{"formula": "Ti2W4CN5", "sg": "P3m1", "case": "V_{W}⁰ (site 3 of 4), 48-atom supercell", "xc": "DFT (r2SCAN)", "density of states within about 0.4 eV of the Fermi energy [states/eV per atom]": 0.421}
{"formula": "Y6Ru8BiSb", "sg": "P2/m", "xc": "PET-OMat-S (machine-learned potential)", "polycrystalline transverse sound velocity [km s⁻¹]": 2.454, "θD from elastic constants [K]": 305.9}
{"formula": "YPtAuIn", "sg": "F-43m", "case": "Li_{Au}, sublattice concentration 1/8", "xc": "DFT (PBEsol)", "energy of substitution [eV]": 0.01}
{"formula": "PtCuZn3", "sg": "C2/c", "case": "Cd_{Cu}, sublattice concentration 1/6", "xc": "r2SCAN+SOC", "remark": "doubtful: it includes the strain energy of another functional's geometry", "energy of substitution [eV]": 0.55}
{"formula": "Th2PAsO", "sg": "P2/m", "xc": "hybrid DFT (HSE06)", "remark": "doubtful: it includes the strain energy of another functional's geometry", "E_form [eV per atom]": -2.02}
{"formula": "Ag4Zn2Ga5", "sg": "C2/m", "xc": "DFT (r2SCAN)", "a-axis lattice constant [Å]": 19.62, "length of lattice vector b [Å]": 2.950, "c [Å]": 6.497, "ρ [g/cm³]": 8.248, "average distance from each atom to its closest neighbor [Å]": 2.726, "lattice angle β of the conventional cell [deg]": 102.7}
{"formula": "xenotime-type ScAsO4", "xc": "DFT (r2SCAN)", "E_form [eV per atom]": -2.50}
{"formula": "Ir3Zn2Ga", "sg": "Cmmm", "case": "(010) face, 19.1-Å-thick slab", "xc": "DFT (r2SCAN)", "work function Φ [eV]": 5.03}
{"formula": "BaSr2Zn3O6", "sg": "C2", "xc": "DFT (PBEsol)", "E_form [eV per atom]": -2.12}
{"formula": "Rh3Ga2Al2", "sg": "R-3m", "case": "(0001) face, 20.2-Å-thick slab", "xc": "PET-OMat-S (machine-learned potential)", "surface formation energy [J m⁻²]": 1.00}
{"formula": "ZnSiSb2", "sg": "I-42d", "case": "Se_{Sb}, sublattice concentration 1/32", "xc": "rMS-RPBEl", "calculated largest energy gap near the Fermi level [eV]": 0.274, "calculated E_LUMO − E_HOMO [eV]": 0.000}
{"formula": "Pd8SbP2", "sg": "C2/m", "case": "(100) face, 3.5-Å-thick slab", "xc": "DFT (r2SCAN)", "density of states within about 0.2 eV of the Fermi energy [states/eV per atom]": 0.759}
{"formula": "Sc2SbS", "sg": "R3m", "xc": "DFT (r2SCAN)", "cell volume per atom [Å^3/atom]": 21.4}
{"formula": "ZrTaN3", "sg": "Pnma", "case": "Ge substituting for Ta, 1 in 8", "xc": "hybrid DFT (HSE06)", "calculated largest energy gap near the Fermi level [eV]": 0.509, "calculated E_LUMO − E_HOMO [eV]": 0.509, "total spin moment ms of the cell [Bohr magnetons]": 1, "maximum spin magnetic moment on a single atom [Bohr magnetons]": 0.647}
{"formula": "Pt7Ag", "sg": "Fm-3m", "case": "V_{Pt}⁰ (next to 12 Pt), 32-atom host supercell, Ag-rich regime", "xc": "DFT (r2SCAN)", "defect formation enthalpy ΔHf [eV]": 1.42}
{"formula": "Sc2InAl3N6", "sg": "Pmm2", "case": "O_{N} (next to 4 Al and 2 In), sublattice concentration 1/24", "xc": "DFT (r2SCAN)", "a-axis lattice constant [Å]": 3.012, "length of lattice vector b [Å]": 4.374, "c [Å]": 9.184, "doped-site bond distance d_avg, averaged over the 6 nearest neighbours [Å]": 2.218, "volume change per atom [%]": -0.062}
{"formula": "La4Ag2O", "sg": "I4/mmm", "case": "neutral H interstitial, 35-atom cell", "xc": "hybrid DFT (HSE06)", "density of states within about 0.4 eV of the Fermi energy [states/eV per atom]": 0.659}
{"formula": "ordered Hg0.125Zn0.875Se", "sg": "Pm", "case": "V_{Zn}⁰ (site 7 of 7), 32-atom cell, chemical potentials of the pure elements", "xc": "PET-MAD-S 1.6 (machine-learned potential)", "defect formation enthalpy ΔHf [eV]": 3.43}
{"formula": "Ba3IrO6", "sg": "C2/m", "xc": "hybrid DFT (HSE06)", "a-axis lattice constant [Å]": 10.47, "length of lattice vector b [Å]": 6.077, "c [Å]": 6.298, "ρ [g/cm³]": 6.947, "average distance from each atom to its closest neighbor [Å]": 2.146, "lattice angle β of the conventional cell [deg]": 123.3}
{"formula": "Ca2AgCu2", "sg": "C2/c", "case": "(100) face, 14.2-Å-thick slab", "xc": "HISS", "remark": "doubtful: it includes the strain energy of another functional's geometry", "surface formation energy [J m⁻²]": 0.72}
{"formula": "ScTiRh", "sg": "P4/nmm", "case": "Fe_{Rh}, sublattice concentration 1/8", "xc": "DFT (r2SCAN)", "a-axis lattice constant [Å]": 3.063, "c [Å]": 11.25, "doped-site bond distance d_avg, averaged over the 13 nearest neighbours [Å]": 2.832, "volume change per atom [%]": -0.642}
{"formula": "NaLaOsH6", "sg": "F-43m", "case": "Ba substituting for Na, 1 in 8", "xc": "hybrid DFT (HSE06)", "calculated largest energy gap near the Fermi level [eV]": 3.464, "calculated E_LUMO − E_HOMO [eV]": 0.000}
{"formula": "LiMgCl2Br", "sg": "P2_1/m", "case": "(001) face, 9.0-Å-thick slab", "xc": "DFT (r2SCAN)", "calculated smallest direct gap [eV]": 5.520}
{"formula": "ScZrN2", "sg": "P4/mmm", "case": "W substituting for Sc, 10% W", "xc": "DFT (r2SCAN)", "a-axis lattice constant [Å]": 3.205, "c [Å]": 4.520, "doped-site bond distance d_avg, averaged over the 6 nearest neighbours [Å]": 2.283, "volume change per atom [%]": -0.735}
{"formula": "ordered CdSe0.5Te0.5", "sg": "Pmn2_1", "case": "(010) face, 8.9-Å-thick slab", "xc": "DFT-LDA", "remark": "doubtful: it includes the strain energy of another functional's geometry", "surface formation energy [J m⁻²]": 0.35}
{"formula": "Ca2RhN2", "sg": "I4/mmm", "case": "(001) face, 18.4-Å-thick slab", "xc": "DFT (PBEsol)", "calculated energy gap [eV]": 0.00}
{"formula": "Zn4S2SeTe", "sg": "P3m1", "case": "neutral Te vacancy (site 1 of 2), 48-atom cell, from the pure elements", "xc": "DFT (r2SCAN)", "defect formation enthalpy ΔHf [eV]": 2.24}
{"formula": "YInI6", "sg": "C2", "case": "nanosheet, 2 monolayers", "xc": "DFT-LDA", "valence band maximum below the vacuum level [eV]": 6.61}
{"formula": "MnCoPtZn", "sg": "F-43m", "case": "neutral Mn-on-Pt antisite, 32-atom cell, from the pure elements", "xc": "MACE-MPA-0 (machine-learned potential)", "defect formation enthalpy ΔHf [eV]": 1.45}
{"formula": "Po", "sg": "Pm-3m", "case": "(110) face, 11.7-Å-thick slab", "xc": "r2SCAN+SOC", "remark": "doubtful: it includes the strain energy of another functional's geometry", "surface formation energy [J m⁻²]": 0.23}
{"formula": "Ni4Cu4Zn", "sg": "I4/mmm", "case": "(001) face, 3.6-Å-thick slab", "xc": "hybrid DFT (HSE06)", "calculated energy gap [eV]": 0.00}
{"formula": "SrMgSc2Au4", "sg": "R-3m", "case": "W_{Sc}, sublattice concentration 1/8", "xc": "MACE-MPA-0 (machine-learned potential)", "energy of substitution [eV]": 3.77}